Calculations on the reaction I(g) → I(surface) on otherwise bare NiSi(010) slab (Pnma, with b the smallest lattice parameter) carrying 3.5 I adatoms per nm² (A = 1.13 nm² per surface cell) with rev-vdW-DF2//r²SCAN+rVV10 (remark: not checked against measurements; a rebuilt layer, which a real surface needn't reach; the starting surface has a lower form) yield a cumulative average reaction energy up to this coverage, starting from zero of -2.66 eV.

With r²SCAN ΔSCF, we obtain for an In atom (neighbours O at 2.06, 2.13, 2.14, 2.19 and 2.22 Å; nearest metal Ga at 3.00 Å; 3.96 Å from the defect) at an O vacancy (charge +2; the missing O was bonded to 3 In and 1 Ga; nearest metals In at 1.7 Å, Ga at 2.5 Å, In at 2.5 Å, In at 2.6 Å and Zn at 3.0 Å) in amorphous InGaZnO4 of low density (5.53 g/cm³) (remark: not checked against measurements; a learned potential made the glass; includes a lasting rearrangement of the glass; without the cell's charged background, about 0.2 eV higher per unit of positive charge) an In 3d core-level shift (CLS) from the mean In binding energy in the pristine film of 0.20 eV.

With RPBE, we obtain for NH3 adsorbed on bare CoSi2(111), ending in a Si-Co-Si trilayer (coverage 0.91 per nm², intact) (remark: not checked against measurements) a binding energy to the surface (negative if bound) of -0.60 eV.

Calculations on one impact of a neutral 25 eV Ar atom on Cl-passivated 2×1 Si(100) surface with each dimer atom capped by a single Cl (incident along the normal, on a line that passes 0.51 Å from Cl 1.9 Å above the top and 0.27 Å from Si at the top, slab at 0 K, depths below the host's highest atom, negative above it) with r²SCAN molecular dynamics (remark: one trajectory, not a mean) yield a slab KE at t = 1.2 fs of 0.00 eV, a slab KE at t = 7.1 fs of 0.00 eV, a slab KE at t = 13.1 fs of 0.02 eV, a slab KE at t = 19.4 fs of 0.68 eV, a slab KE at t = 24.1 fs of 4.37 eV and a slab KE at t = 29.8 fs of 12.82 eV.

Calculations on the ligand transfer F* + TiCl4 → Cl* + TiFCl3, which hands Cl to a top Hf atom (originally bonded to 6 F) on HfF₄ surface with (100) orientation (A = 1.52 nm² per surface cell) with transition-state theory on r²SCAN+rVV10 (remark: this method missed its lab check on barriers; a higher saddle may lie on the way; a lower path may exist; the products lie above the transition state; the saddle may be that of another motion) yield a log10 of the rate of passing over the activation barrier in s⁻¹ per available site, gas reactant at 1 Torr, 350 °C of 4.3, a log10 of the kinetic constant in s⁻¹ for the adsorbed molecule passing over the barrier at 150 °C of 7.8, a log10 of the kinetic constant in s⁻¹ for the adsorbed molecule passing over the barrier at 250 °C of 8.8 and a log10 of the kinetic constant in s⁻¹ for the adsorbed molecule passing over the barrier at 350 °C of 9.4.

With LAK on r²SCAN geometries, we obtain for an In atom (bonded to 5 O; 2.84 Å from the defect) at an O vacancy holding one H (charge -1; as H on metal; the missing O was bonded to 2 In and 2 Zn; nearest metals In at 1.3 Å, In at 1.7 Å, In at 2.8 Å, Zn at 3.8 Å and Ga at 3.8 Å) in amorphous In-Ga-Zn-O (In:Ga:Zn = 3:1:2) (remark: such values missed their lab check, which had only other elements; a learned potential made the glass; metals trap two of the electrons, and in HSE06 such forms are almost never as stable as charge +1) a ¹¹⁵In quadrupole coupling C_Q (eQV_zz/h) of 431 MHz.

With ωB97M-V//ωB97X-D3(BJ), we obtain for the gas-phase ion-pair formation e⁻ + Ge(OH)(OtBu) → Ge(OtBu)⁺ + OH⁻ + e⁻ (remark: not checked against measurements) a thermodynamic threshold (T = 0 K) of 8.91 eV.

With r²SCAN-D4//ωB97X-D3(BJ), we obtain for the gas-phase dissociative electron attachment e⁻ + Ir(acac)(CO)2 → Ir(CO)2 + acac⁻ (acac: acetylacetonato) (remark: not checked against measurements) a thermodynamic threshold (T = 0 K) of 1.99 eV.

With HSE06-D3(BJ)//r²SCAN+rVV10, we obtain for the etch step SF4(g) → 2 F (each on 1 Hf) + SF2 (on 1 O) (SF4 breaking its S-F bond) on pristine amorphous HfO₂ surface (A = 1.19 nm² per surface cell) (remark: not checked against measurements; one patch of a glass that a learned potential made) a reaction energy from the separated reactants to the product of -3.54 eV.

Calculations on an AbA AcB-stacked antiparallel heterobilayer of HfS₂ on H-MoTe₂ (sites labeled bottom to top, uppercase for anions and lowercase for cations, strained to the same lattice parameter) with optB86b-vdW (remark: not checked against measurements; rough, as the gap is nearly or fully closed) yield a potential step ΔV (upper minus lower vacuum) of -309.9 mV.

Calculations on the point defect Fᵢ in zinc-blende SiGe (#216) (an ordered alloy, charge 0, spin 1/2, about Cs symmetry, nucleus: Si with 4 Ge at 2.40 to 2.41 Å, 5.99 Å from the atom with the most spin, mean of 6 alike) with hybrid DFT (HSE06) (remark: this charge is never the stable one; the isotropic part lacks core polarization) yield a ²⁹Si isotropic hyperfine coupling constant of -11.0 MHz and an anisotropic HF interaction constant b for ²⁹Si (defined by A∥ = a + 2b) of -0.53 MHz.

Calculations on zb-Al₀.₇₅Sc₀.₂₅N:Si with Si on 12.5% of cation sites and compensating cation vacancies on 4.17% (zero stress, one Al₂₈Sc₁₂Si₆N₄₈ special quasirandom structure (SQS)) with r²SCAN+rVV10 (remark: not checked against measurements) yield an energy above the wurtzite phase of 85.9 meV per formula unit.

With ωB97M-V//ωB97X-D3(BJ), we obtain for the gas-phase reaction HfCpCl3 + Si(OH)(OSiH3)3 → Hf(OSi(OSiH3)3)Cl3 + CpH (second reactant: a molecular model of a lone silanol; surface modeled: silica) (remark: another of the model's groups binds in the highest saddle, which may lie too low) an Eckart tunnelling factor κ at 100 °C for the highest TS of 3.2, an Eckart tunnelling factor κ at 200 °C for the highest TS of 2, an Eckart tunnelling factor κ at 300 °C for the highest TS of 1.6 and an Eckart tunnelling factor κ at 400 °C for the highest TS of 1.4.

With rev-vdW-DF2, we obtain for Al(CH₃)ClI* dissociation into AlClI* and CH₃* on the Al-terminated θ-CuAl₂(001) surface (remark: this method puts whole depositions too far uphill) a ΔE of reaction with adsorbates at infinite separation of 0.23 eV.

With optB88-vdW//r²SCAN+rVV10, we obtain for MoCl5 adsorbed on a full inhibitor layer of HCOOH (bound by HCOOH + OH* → CHO2* + H2O; 4.1 per nm²), less one molecule per cell, on non-crystalline SiO₂ with 4.1 surface OH groups per square nanometer (slab cell with a surface area of 1.45 nm²) (remark: not checked against measurements; one patch of a glass that a learned potential made; the slab has a lower form) an energy change on adsorption of the intact molecule (negative if bound) of -1.06 eV.

Calculations on the reaction Al-O + H2 → Al-H + H-O of one molecule with one Al-O bond in amorphous-phase Al₂O₃ (product structure, from one representative bond of length 1.83 Å between the attacked Al (bound to 5 O) and the departing O (bound to 3 Al, at 98° and 107° to the bond)) with r²SCAN+rVV10 (remark: a learned potential made the glass; other bonds change too) yield a Bader effective charge of the Al being attacked of 2.48 e, a net Bader charge on the departing O of -1.49 e, a net atomic charge of the molecule's attacking H from Bader analysis of -0.78 e and a Bader charge on the transferred H atom of 0.63 e.